Computed values

1. Tl3BiNp2O9 [P-3m1]: r²SCAN shifted to the HSE06 gap theoretical energy difference ΔE (absorption onset minus band gap) 0.18 eV, threshold energy for direct absorption of 10 per micrometer 2.97 eV, coefficient of direct absorption for 589 nm light 0.00 per μm, maximum theoretical PV efficiency for a 0.5-micrometer-thick absorber (direct absorption only) 7.3 %
2. tetragonal titanium vanadium oxide TiVO4 [I41md]: r²SCAN+U shifted to the HSE06 gap theoretical energy difference ΔE (absorption onset minus band gap) 0.16 eV, threshold energy for direct absorption of 10 per micrometer 3.68 eV, coefficient of direct absorption for 589 nm light 0.00 per μm, maximum theoretical PV efficiency for a 0.5-micrometer-thick absorber (direct absorption only) 14.1 %
3. tetragonal AcBiOSe2 [P4/nmm]: r²SCAN shifted to the HSE06 gap+SOC theoretical energy difference ΔE (absorption onset minus band gap) 0.04 eV, threshold energy for direct absorption of 10 per micrometer 1.16 eV, coefficient of direct absorption for 589 nm light 66 per μm, maximum theoretical PV efficiency for a 0.5-micrometer-thick absorber (direct absorption only) 13.4 %
4. tetragonal strontium calcium titanium nitride SrCaTi2N4 [P4mm]: r²SCAN shifted to the HSE06 gap theoretical energy difference ΔE (absorption onset minus band gap) 0.00 eV, threshold energy for direct absorption of 10 per micrometer 3.34 eV, coefficient of direct absorption for 589 nm light 8.5 per μm, maximum theoretical PV efficiency for a 0.5-micrometer-thick absorber (direct absorption only) 23.9 %